DFT results

1. PbZrO3 (space group Pnma), (120) surface: DFT-r2SCAN surface energy 1.06 J m⁻²
2. hexagonal zirconium digermanide (ZrGe2) (space group P6_222), (11-21)-oriented surface: DFT-r2SCAN surface energy 1.26 J m⁻²